Calculated properties

HfRhPdAg (Pmmm)
functional: GGA-PBEsol
remark: doubtful: two programs disagree under PBEsol
refractive index at 193 nm: 1.229

yttrium diselenide (Immm)
functional: revTPSS
refractive index at 193 nm: 1.908
extinction coefficient at 193 nm: 2.203

Ag-Bi compound AgBi (Pmma)
functional: r²SCAN
refractive index at 193 nm: 0.799
extinction coefficient at 193 nm: 1.966